Calculated properties

[r2SCANh] Bi₂₄B₂O₃₉ [P1, #1]: electronic contribution to the dielectric constant = 5.18, frequency of the softest optical mode at the Brillouin-zone center = 25 1/cm, maximum zone-center phonon frequency with LO-TO splitting = 929 1/cm
[r2SCAN, from the Fermi surface] scandium monosilicide (ScSi) [Pnma, #62]: mean intraband plasma frequency = 3.71 eV
[r2SCANh] GaGeO3 [P-31m]: formation energy from the elements = -1.82 eV/atom
[DFT-r2SCAN] Gd₄AsSe₃ [I4/mmm, #139]: net magnetization = 0.00 Bohr magnetons per atom
[phonons at Γ and the response to a field (r2SCAN+rVV10)] ordered Mg₀.₇₅Hg₀.₂₅S [P4̄3m, #215]: ε_s (AMSET input) = 8.4, effective energy of the polar optical phonons = 32 meV
[r2SCAN+rVV10] Sc5S7 [C2/m]: plasma frequency anisotropy ω_p,mid/ω_p,max along the principal axes = 0.45, solar-weighted absorptance of a planar surface = 74 %, T_vis (daylight, 10 nm thick film) = 80 %, −ε_1/ε_2 at 633 nm = 0.00, optical reflectivity at a wavelength of 633 nm = 20 %, ΔR between polarizations at 633 nm = 5 points
[DFT-PBEsol] Sn₂CuAs₃ [Cc, #9]: ρ = 5.76 g/cc, energy above the convex hull of competing phases = 28 meV/atom, D(E_F) = 0.06 per eV per atom
[DFT-r2SCAN] CoMnGe [P6₃mc, #186], (101̄3) surface plane: surface energy σ = 1.36 J m⁻²
[DFT-r2SCAN] Mg₂Ge₂AsP₃ [C2, #5], (2 1 0) surface plane: surface energy σ = 0.80 J m⁻²
[DFT-r2SCAN] InCdAgSe₃ [Cm, #8]: ρ = 5.58 g/cc, energy above the convex hull of competing phases = 13 meV/atom, cohesive energy per atom = 2.92 eV/atom
[DFT-HSE06] MgSb₄Se₇ [C2/m, #12]: theoretical band gap E_g = 0.73 eV
[DFT-HSE06] ScAgBa₂O₄ [P4/mmm, #123]: theoretical band gap E_g = 3.16 eV
[r2SCAN+rVV10] CaAuGa [Pnma]: net magnetization = 0.00 Bohr magnetons per atom
[DFT-r2SCAN] Ga₂Co₃Mn₃ [Pmmm, #47]: net magnetization = 1.92 Bohr magnetons per atom
[DFT-r2SCAN] BaAl3Si [I4mm], (110) surface: work function Φ = 3.40 eV
[DFT-r2SCAN] WHf₄N₄ [I4/m, #87], (3 1 0) surface plane: work function Φ = 2.73 eV